Calculated properties

Compound; Space group; Case; Method; Remark; Arrhenius activation energy at 300 °C of the net-transport (not tracer) diffusivity of W (along c) [eV]; Log10 of the net-transport (not tracer) diffusivity of W in cm²/s at 100 °C (along c); Log10 of the net-transport (not tracer) diffusivity of W in cm²/s at 300 °C (along c); Log10 of the net-transport (not tracer) diffusivity of W in cm²/s at 400 °C (along c)
W5Si3; I4/mcm; 0.2 at.% excess W; RPBE + transition-state theory with r²SCAN vibrations; "the same calculation in r2SCAN missed its lab check on diffusion in compounds; leaves out a mechanism that could be faster; a lower path may exist"; 3.21; -44.0; -28.9; -24.7